First-principles data

Task: estimate the PBEsol result for Pb2ZrTiO6 in P4/mmm, No. 123.
Answer: atomic volume 13.1 Å3/atom

Q: What does r2SCAN give for NaLaTi2O6 in Fm-3m, No. 225 (on the lattice of NaLaHf2O6)?
A: The mean nearest-neighbor separation is 2.207 Å and the average Ti-site bond length (6 nearest neighbors) is 2.038 Å.

Task: estimate the LDA result for Zn5HgS6 in P3m1, No. 156.
Answer: hole effective mass (harmonic mean over directions) 0.483 mₑ, G_Hill 31.70 GPa, aggregate Young's modulus Y (VRH) 84.17 GPa, elastic tensor component C11 121.6 GPa and elastic tensor component C12 61.06 GPa

Task: estimate the PET-MAD-S 1.6 (machine-learned potential) result for CsLi2Cl3 in Cmcm.
Answer: incompressibility 12 GPa

Q: What does PET-OMat-S (machine-learned potential) give for Ga2InAsSb2 in Imm2, No. 44?
A: The G_Hill is 26.35 GPa, the aggregate Young's modulus Y (VRH) is 66.26 GPa, the VRH Poisson's ratio is 0.257, the Vickers hardness HV from an empirical formula is 3.980 GPa, the longitudinal sound velocity vl (polycrystalline) is 3.891 km/s and the polycrystalline transverse sound velocity is 2.225 km/s.

Q: What does r2SCAN+D3(BJ) give for Bi2SeTe2 in R3m, No. 160?
A: The calculated energy gap is 0.59 eV.
In experiments on Bi2SeTe2 (R-3m), the band gap is 0.3 eV.

Task: estimate the PET-OMat-S (machine-learned potential) result for Al3As2Sb in P3m1.
Answer: incompressibility 59 GPa

Q: What does MACE-MPA-0 (machine-learned potential) give for CdCoAl4 in Pmma, No. 51?
A: The E_form is -0.18 eV atom⁻¹.

Task: estimate the WC result for rock-salt LiCl in Fm-3m (+2% biaxial strain in the (001) plane).
Answer: electron effective mass m* 0.46 mₑ

Q: What does PBEsol give for M'-YTaO4 in P2/c, No. 13 (+2% biaxial strain in the (100) plane) (remark: doubtful: the differences between the cells may be largely numerical noise or rounding)?
A: The electron effective mass m* is 1.75 mₑ.

Task: estimate the r2SCAN result for NiV2S4 in C2/m, No. 12.
Answer: calculated energy gap 0.00 eV

Q: What does HSEsol give for Hg6S3SeTe2 in P3m1, No. 156 (on the lattice of Cd6S3SeTe2)?
A: The calculated energy gap is 0.00 eV.